Ba3ZnP2S (P4/mmm), at 1.5 GPa by PET-MAD-S 1.6 (machine-learned potential) => volume per atom 32.2 A^3/atom
BiOI (Pnma) by PBEsol+D3 => conduction-band effective mass 0.44 m₀
rocksalt InN (Fm-3m) by DFT (PBEsol) (remark: doubtful) => DOS within ~0.2 eV of E_F 0.015 states/eV per atom
Cu3Ni3Sb2 (Pmm2) by DFT (LDA) => volume per atom 12.9 A^3/atom
CdSn5S6 (Cmm2) by DFT (r2SCAN) => conduction-band effective mass 0.24 m₀
Pb2HfTiO6 (P4mm), +2% biaxial strain in the (001) plane by SCAN => volume per atom 13.5 A^3/atom
MgS (P6_3mc), -1% [1-100] uniaxial strain by HSE06@PBE => calculated electronic band gap 4.39 eV
ZnCa5O6 (P-3m1) by HSE06@PBE => calculated E_g^dir 5.247 eV
GaAlN2 (P3m1), -1% uniaxial strain along [0001] by DFT (LDA) => calculated E_g^dir 2.821 eV
TlScSe2 (R-3m) by DFT (PBE) => wavenumber of the lowest-lying optical phonon at the Brillouin zone centre (negative if imaginary) 42.42 cm-1
EuGeSb2 (P3m1) by DFT (PBEsol) => formation enthalpy -0.04 eV/atom
WSnO5 (Pmc2_1), +2% [001] uniaxial strain by DFT (PBEsol) => strain energy per atom 0.582 meV per atom, stress along the uniaxial loading direction (positive for tension) 0.604 GPa